formula & space group & functional & remark & result \\
\hline
AuNi$_2$Zr$_2$ & #127 & HSE & doubtful: it includes the strain energy of another functional's geometry & enthalpy of formation -0.6 eV per atom \\
MoTi & #221 & GGA-PBEsol & - & atomic volume 15 Å3/atom \\